rhombohedral BiHf2NaO6 (R3, no. 146) (+3% [11-20] uniaxial strain, lateral dimensions fixed) was studied in r2SCAN (remark: doubtful: two programs disagree under PBEsol), where its energy relative to the unstrained cell equals 8.455 meV/atom. h-boron nitride (P6_3/mmc, no. 194) (+1.2% [11-20]/[0001] shear strain) was studied in r²SCAN+rVV10, where its energy relative to the unstrained cell equals 0.023 meV/atom and its shear stress equals 0.073 GPa. orthorhombic barium disulfide (Immm, no. 71) (biaxially strained by +2.4% in the (010) plane) was studied in GAM, where its energy relative to the unstrained cell equals 5.399 meV/atom and its mean in-plane stress, positive in tension equals 1.131 GPa. trigonal Ba2H6Zn (P-3m1, no. 164) (biaxially strained by -1.2% in the (0001) plane) was studied in r²SCAN+D4, where its energy relative to the unstrained cell equals 1.427 meV/atom and its mean in-plane stress, positive in tension equals -1.470 GPa. tetragonal B2GaN2P (I-4m2, no. 119) (biaxially strained by -0.5% in the (110) plane) was studied in r2SCAN, where its energy relative to the unstrained cell equals 0.751 meV/atom and its mean in-plane stress, positive in tension equals -2.272 GPa. Within PET-OMat-S (machine-learned potential), orthorhombic Al3AsNP (Imm2, no. 44) (uniaxial [010] strain of +0.5%) is found to have an energy relative to the unstrained cell of 0.206 meV/atom and a uniaxial stress, positive in tension of 0.753 GPa. trigonal CdPbS3Sn (P3m1, no. 156) (ε_biax = +1.5% in the (0001) plane, all other strains zero) was studied in SevenNet-0 (machine-learned potential), where its energy relative to the unstrained cell equals 3.498 meV/atom and its mean in-plane stress, positive in tension equals 1.475 GPa. Within HSE06, rhombohedral Hf2N2Ti (R-3m, no. 166) (+3.38% [0001]/[1-100] shear strain) is found to have an energy relative to the unstrained cell of 6.344 meV/atom and a shear stress of 4.517 GPa.